{"formula": "Cd2SSe", "sg": "P3m1", "case": "-3.6% biaxial strain in the (0001) plane", "xc": "DFT (PBE)", "strain energy per atom [meV per atom]": 20.50, "mean biaxial stress (tension positive) [GPa]": -3.173}
{"formula": "In3P2As", "sg": "Pmm2", "case": "+2% biaxial strain in the (001) plane, other dimensions held", "xc": "PET-OMat-S+D3(BJ) (machine-learned potential)", "strain energy per atom [meV per atom]": 8.408, "mean biaxial stress (tension positive) [GPa]": 2.420}
{"formula": "NbMoPt6", "sg": "P-6m2", "case": "-1% uniaxial strain along [0001]", "xc": "PET-OMat-S (machine-learned potential)", "strain energy per atom [meV per atom]": 1.538, "uniaxial stress (tension positive) [GPa]": -3.145}
{"formula": "WMoTe4", "sg": "P-6m2", "case": "+0.8% uniaxial strain along [1-100]", "xc": "rVV10", "strain energy per atom [meV per atom]": 0.542, "uniaxial stress (tension positive) [GPa]": 0.831}
{"formula": "WMoS4", "sg": "P-3m1", "case": "-3% biaxial strain in the (0001) plane, other dimensions held", "xc": "DFT-LDA", "strain energy per atom [meV per atom]": 33.11, "mean biaxial stress (tension positive) [GPa]": -11.05}
{"formula": "FePd2Pt", "sg": "Pmmm", "case": "-0.8% uniaxial strain along [010]", "xc": "SevenNet-l3i5 (machine-learned potential)", "strain energy per atom [meV per atom]": 0.488, "uniaxial stress (tension positive) [GPa]": -1.336}
{"formula": "orthorhombic perovskite BaTiO3", "case": "-2.4% biaxial strain in the (001) plane, other dimensions held", "xc": "PET-MAD-S 1.6+D3(BJ) (machine-learned potential)", "strain energy per atom [meV per atom]": 18.12, "mean biaxial stress (tension positive) [GPa]": -10.09}
{"formula": "WTi3C4", "sg": "R-3m", "case": "-1% biaxial strain in the (0001) plane", "xc": "GFN1-xTB (tight binding)", "strain energy per atom [meV per atom]": 3.091, "mean biaxial stress (tension positive) [GPa]": -5.222}
{"formula": "In3PAsSb", "sg": "Imm2", "case": "+1.5% biaxial strain in the (100) plane, other dimensions held", "xc": "PET-MAD-S 1.6 (machine-learned potential)", "strain energy per atom [meV per atom]": 5.202, "mean biaxial stress (tension positive) [GPa]": 1.810}
{"formula": "calcite-type ScBO3", "case": "+1.2% biaxial strain in the (0001) plane", "xc": "MACE-MPA-0 (machine-learned potential)", "strain energy per atom [meV per atom]": 3.267, "mean biaxial stress (tension positive) [GPa]": 4.166}
{"formula": "YLuSe2F2", "sg": "R-3m", "case": "+1.6% biaxial strain in the (0001) plane", "xc": "MACE-MPA-0 (machine-learned potential)", "strain energy per atom [meV per atom]": 5.264, "mean biaxial stress (tension positive) [GPa]": 2.425}
{"formula": "PbZrO3", "sg": "Amm2", "case": "-3% biaxial strain in the (001) plane, other dimensions held", "xc": "PET-OMat-S (machine-learned potential)", "strain energy per atom [meV per atom]": 28.63, "mean biaxial stress (tension positive) [GPa]": -10.88}